{"formula": "indium gallium zinc oxide", "sg": "P2/m", "case": "complex of Al incorporated on the Ga sublattice and N incorporated on the O sublattice, no cation disorder, lowest-energy defect geometry at each charge", "xc": "HSE06 hybrid DFT", "remark": "the supercell may bias an open shell's anisotropy; not checked against measurements", "sensitivity of the defect formation energy to biaxial tensile strain in the (001) plane, charge state +2, electron chemical potential at the VBM [meV/%]": 129, "formation energy change per unit tensile strain under [100] uniaxial stress, q = +2, EF at the valence band maximum [meV/%]": -20}
{"formula": "α-quartz silicon(IV) oxide", "case": "complex of Mg incorporated on the Si sublattice and the H interstitial, charge 0, spin 1/2, about C1 symmetry, nucleus: O with 2 Si at 1.61 Å, 2.62 Å from the atom with the most spin", "xc": "DD-PBE0 on HSE06 geometries", "isotropic ¹⁷O hyperfine constant A_iso [MHz]": -5.87, "¹⁷O anisotropic HFCC A_aniso (A∥ = A_iso + 2A_aniso) [MHz]": -2.06, "quadrupolar coupling constant χ of oxygen-17 [MHz]": -5.41, "net spin within the atom's Voronoi cell [electrons]": 0.010}